When the reaction [C2H3O2]* + HfCp2Me2 → Me* + [C2H3O2]Hf(C5H5)2Me (HfCp2Me2 = bis(cyclopentadienyl)dimethylhafnium) at a full inhibitor layer of acetic acid (bound by AcOH + OH* → C2H3O2* + H2O; 3.4 per nm²) on amorphous SiO2 with 4.1 OH per nm² (1.45 nm² cell, gas at 10 Pa) is calculated with transition-state theory on r2SCAN+rVV10 (remark: not checked against measurements; a higher saddle may lie on the way; an unconfirmed saddle; one patch of a glass that a learned potential made; the separated products may be too high; the slab has a lower form; with estimated vibrations), the log10 of the net rate per site in s⁻¹ at 150 °C, ignoring competing reactions is -6.7, the log10 of the net rate per site in s⁻¹ at 250 °C, ignoring competing reactions is -5.8 and the log10 of the net rate per site in s⁻¹ at 350 °C, ignoring competing reactions is -5.2.
We ran transition-state theory on optB88-vdW//r2SCAN+rVV10 on the reaction [C4H7O2]* + Ru(tmm)(CO)3 → [C4H7O2]Ru(tmm)(CO)2* + CO (Ru(tmm)(CO)3 = tricarbonyl(trimethylenemethane)ruthenium) at a full inhibitor layer of butanoic acid (bound by nPrCOOH + NH2* → C4H7O2* + NH3; 4.3 per nm²), less one molecule per cell, on a-Si3N4 with 4.3 NH2/nm² and 4.3 NH/nm² (1.16 nm² cell, gas at 10 Pa) (remark: not checked against measurements; an unconfirmed saddle; its edge-sharing tetrahedra may be unusually reactive; one patch of a glass that a learned potential made; the slab has a lower form; with estimated vibrations) and found that its log10 of the net rate per site in s⁻¹ at 150 °C, ignoring competing reactions is -16.3, its log10 of the net rate per site in s⁻¹ at 250 °C, ignoring competing reactions is -13.2 and its log10 of the net rate per site in s⁻¹ at 350 °C, ignoring competing reactions is -11.1.